First-principles data

MoNi [R-3m]; PBEsol; formation enthalpy 0.19 eV/atom
AlS, two-dimensional (2D) nanosheet; HSE06@PBE; EA 3.19 eV
Pt₂SSe [P-6m2], lattice parameters set to Ni₂SSe values; PBEsol (remark: without LO-TO splitting); ω_max(Γ) 310 cm^-1
Zn₃S₂Se [Cm]; Stillinger-Weber (force field); volume 21.0 Å^3/atom
AuCu3-type YSn3 [Pm-3m], -1.2% uniaxial strain along [111]; optB88-vdW (remark: without LO-TO splitting); ω_max(Γ) 137 cm^-1
SnSi₄ [C2/m]; GFN1-xTB (tight binding); elastic Debye temperature θ_D 393.3 K
Fe₂Pt₂PdNi [Cm], +2.4% uniaxial deformation along [100]; PET-OMat-S (machine-learned potential); volume 13.2 Å^3/atom
AlIn₃P₄ [P-43m], +2% uniaxial deformation along [110]; PBEsol; crystal density 4.245 g/cm^3; mean nearest-neighbour (NN) spacing 2.449 angstrom; d_min(In–first shell) 2.539 angstrom; first-shell In bond distance (max.) 2.552 angstrom; average Poisson strain -0.568 %
WMo3S8 [Imm2], +1.5% uniaxial strain along [100], other dimensions held; PBE+D3(BJ); mean nearest-neighbour (NN) spacing 2.399 angstrom; d_min(S–first shell) 2.397 angstrom; first-shell S bond distance (max.) 2.413 angstrom
GaAl₂As₃ [P3m1]; r²SCAN; volume 22.8 Å^3/atom
Bi₃InTe₆, two-dimensional (2D) nanosheet; LDA (remark: doubtful); EA 5.11 eV
Mo₃ReS₈ [Imm2], ε_biax = +1.5% in the (010) plane, all other strains zero; PBE+D3(BJ); density of states N(E) averaged over approximately E_F ± 0.4 eV 0.258 states/eV per atom; strain energy per atom 5.018 meV/atom; average in-plane stress (tensile positive) 3.224 GPa
NaCrP₂S₇ [C2]; PBE0; largest single-site spin moment (m_max) 2.997 μB
NbSi₅C₃Ge₃ [P3m1], +3.6% biaxial strain parallel to (0001); GFN1-xTB (tight binding); density of states N(E) averaged over approximately E_F ± 0.4 eV 0.502 states/eV per atom; strain energy per atom 19.40 meV/atom; average in-plane stress (tensile positive) 4.923 GPa
SnPbZrNbO₆ [Imm2], +3% uniaxial deformation along [100]; optB88-vdW; density of states N(E) averaged over approximately E_F ± 0.2 eV 0.256 states/eV per atom
Al₂SeS [R3m], at p = 4.5 GPa; r2SCAN+rVV10; calculated minimum direct energy gap 2.711 eV
VFeC [P3m1], -0.8% uniaxial deformation along [0001]; PBEsol; volume 9.8 Å^3/atom
hexagonal WSi₂ [P6₂22], +1.6% biaxial strain parallel to (0001); PBE; softest optical mode frequency at q = 0 (negative if unstable) 141.2 cm^-1
ZrNbC₂ [P4/mmm]; PBE; density of states N(E) averaged over approximately E_F ± 0.2 eV 0.318 states/eV per atom; mean Fermi speed 6.662 10⁵ m/s
LaBiRu2O6 [P4/mmm]; PET-OMat-S (machine-learned potential) (remark: without LO-TO splitting); ω_max(Γ) 695 cm^-1
ZnGa2 [P4/mmm]; PBE; volume 18.3 Å^3/atom
MgZnSSe [P3m1]; PBEsol; crystal density 3.719 g/cm^3; mean nearest-neighbour (NN) spacing 2.417 angstrom; a-axis length 3.968 angstrom; c-axis lattice parameter 6.572 angstrom; mean distance between the magnesium site and the 4 closest atoms 2.488 angstrom
In₄Te₂SeS [Fmm2], at p = 1 GPa; PBEsol; volume 26.9 Å^3/atom
Ge₂STe [Pm]; PBEsol; volume 24.0 Å^3/atom